Simulation summary

Formula, System, Theory, Remark, Mean bond distance of the stretching bonds [Å], Cartesian IFC between the bonded atoms in the bond direction [eV/Å²]
H/Si(100)-(2×1) at 1 ML coverage (one H on each dimerized Si), "band of the Si-H stretch of SiH bonded to three Si (one mode per cell) at the reacting site after the step Si-H* + HfCp(NMe2)3 → Si-Hf(C5H5)(NMe2)2* + HNMe2, cell covering 1.2 square nanometres", r2SCAN+rVV10, the product may have lower forms, 1.496, 15.7